Computed values

| Crystal | Symmetry | Functional | Remark | Highest zone-center phonon [cm⁻¹] |
|---|---|---|---|---|
| LaFI2 | P63/mmc, No. 194 | PBEsol+D3(BJ) | without LO-TO splitting | 297 |